{"compound": "ZrTiN2", "space_group": "P-3m1", "system": "neutral Ti-on-Zr antisite, 32-atom cell", "method": "r²SCAN", "density of states within about 0.4 eV of the Fermi level [states/eV per atom]": 0.347}
{"compound": "Hf3TiIr12", "space_group": "P4/mmm", "method": "r²SCAN", "density of states within about 0.4 eV of the Fermi level [states/eV per atom]": 0.707}
{"compound": "CuSb", "space_group": "P2₁/m", "method": "HSE06", "density of states within about 0.4 eV of the Fermi level [states/eV per atom]": 0.325}
{"compound": "BaInBi4", "space_group": "F-43m", "method": "HSE06", "remark": "doubtful", "density of states within about 0.4 eV of the Fermi level [states/eV per atom]": 0.492}
{"compound": "Ga₂Ru₈TaZr₅", "space_group": "P2/m", "method": "HSE06", "density of states within about 0.4 eV of the Fermi level [states/eV per atom]": 0.224}
{"compound": "Sc2AgGa2", "space_group": "P4/mbm", "method": "r2SCAN+D3(BJ)", "density of states within about 0.4 eV of the Fermi level [states/eV per atom]": 0.579}
{"compound": "Sc2NO", "space_group": "C2/c", "method": "r²SCAN", "density of states within about 0.4 eV of the Fermi level [states/eV per atom]": 0.261}
{"compound": "Ta2Sn", "space_group": "I4/mmm", "system": "Pb substituting for Ta, 1 in 18", "method": "optB88-vdW", "density of states within about 0.4 eV of the Fermi level [states/eV per atom]": 0.539}
{"compound": "MoNbTa₂Se₈", "space_group": "P-6m2", "system": "Bi substitutional on Ta, dopant: Bi, 25%", "method": "r²SCAN", "density of states within about 0.4 eV of the Fermi level [states/eV per atom]": 0.509}
{"compound": "IrPt2Al3", "space_group": "Fmmm", "system": "Zn substituting for Al (next to 4 Al, 2 Ir and 6 Pt), 1 in 12", "method": "r²SCAN", "density of states within about 0.4 eV of the Fermi level [states/eV per atom]": 0.215}
{"compound": "Cu₂Mg", "space_group": "P6₃/mmc", "method": "HISS", "density of states within about 0.4 eV of the Fermi level [states/eV per atom]": 0.283}
{"compound": "Sn₂ZrHf₂Se₁₀", "space_group": "P-1", "system": "neutral vacant Se site (next to 1 Sn and 2 Zr), cell size N_atoms = 30", "method": "HSE06+D3(BJ)", "density of states within about 0.4 eV of the Fermi level [states/eV per atom]": 0.148}